DFT results

Calculations on Co at the Al site in the (111)-oriented Al<sub>3</sub>Sc/TiN coincidence-lattice interface with Ti-terminated TiN (one impurity atom per 0.87 nm², near-coincidence match of 1:4 surface cells, in-plane rotation 0°, misfit accommodated by straining TiN -3.4% and -3.4%) with RPBE (remark: not checked against measurements; an idealized interface, with no sites tried inside the TiN) yield an impurity segregation energy at the most favourable site with respect to a substitutional lattice site in bulk Al<sub>3</sub>Sc (negative = exothermic) of 0.27 eV.
With r2SCAN meta-GGA, we obtain for Co on an Al site at the Σ3 (112)[1-10] symmetric tilt grain boundary of L1_2-ordered Al<sub>3</sub>Sc (Al substitutional site, 1.8 Å off the boundary plane, 1 solute/1.64 nm²) (remark: not checked against measurements) a segregation energy E<sub>seg</sub> (zero: solute substituting in bulk Al<sub>3</sub>Sc, negative: bound) of 0.11 eV.
With r2SCAN meta-GGA, we obtain for substitutional Mn on the Sc site at the Al<sub>3</sub>Sc(111)/Ru(0001) coincidence interface (1 solute per 0.87 nm², 3:13 surface unit cell match, twist angle 16.1°, Ru strain 2.7% and 2.7%) (remark: not checked against measurements; an idealized interface, with no sites tried inside the Ru) an impurity segregation energy at the most favourable site with respect to a substitutional lattice site in bulk Al<sub>3</sub>Sc (negative = exothermic) of -0.75 eV.
Calculations on Ti substituting for Sc at the coincidence interface of Al3Sc(111) with Ta-terminated WC-type TaN(0001) (substituting for Sc 1.4 Å from the interface plane, one solute atom per 0.87 nm², matched at 1:4 surface cells, rotated by 0°, TaN strained by -1.6% and -1.6%) with r2SCAN meta-GGA (remark: not checked against measurements; an idealized interface, with no sites tried inside the TaN) yield a segregation energy E<sub>seg</sub> (zero: solute substituting in bulk Al<sub>3</sub>Sc, negative: bound) of -0.36 eV.